crystal & space group & system & functional & remark & result \\
\hline
Sc3As2S & P-3m1 & (10-10) surface, 16.3 Å film & r²SCAN+D3(BJ) & - & surface energy σ 2.22 J m-2 \\
Ge4S2SeTe & P21/m & - & mBEEF & doubtful: it includes the strain energy of another functional's geometry & ΔE_f -0.04 eV/atom \\
tsumoite (BiTe) & - & - & HSE06+D3(BJ) & - & computed energy gap between occupied and unoccupied states 0.000 eV \\
Pd2Sr2Zn3 & C2/m & - & HSE & - & electronic density of states near the Fermi level (within about 0.2 eV) 0.364 states/eV per atom \\